compound & space group & functional & result \\
\hline
Mg5SSe4 & Immm & B1WC & theoretical band gap 2.8 eV \\
InSn7 & I-42m & PET-OMAD-S (machine-learned potential) & lowest optical phonon at the zone centre (negative if imaginary) 30.69 cm⁻¹ \\